According to SevenNet-0 (machine-learned potential), RbKSn2O3 (R-3m) has a single-crystal elastic constant C44 of 5.35 GPa, a max. Γ phonon freq. (computed cell) of 603.7 cm-1, a νH of 0.217, a longitudinal sound speed in the polycrystalline material of 2.930 km s⁻¹, a polycrystalline transverse sound velocity of 1.760 km s⁻¹ and an elastic Debye temperature θD of 202.7 K.
At the HSE06@PBE level, the (001) surface plane of wulfenite (PbMoO4) (I41/a) (film thickness 9.2 Å) shows an electron affinity χ of 3.93 eV.